DFT results

Q: What does r²SCAN on HSE06 geometries give for Si on Y's site next to Si on Y's site in cubic Y2O3 [Ia-3] (charge +1, spin 1/2, on the Y site with 6 O at a mean 2.28 Å and the Y site with 6 O at a mean 2.28 Å, about C1 symmetry, nucleus: Y with 6 O at 2.25 to 2.81 Å, 3.82 Å from the atom with the most spin) (remark: hardly checked against measurements for such a metal; this charge is never the stable one; the orbital term is left out, and may be large; the isotropic part lacks core polarization)?
A: The isotropic hyperfine constant a of yttrium-89 is -64.9 MHz and the Y-89 axial HFCC b (A∥ = a$_{iso}$ + 2b) is -5.57 MHz.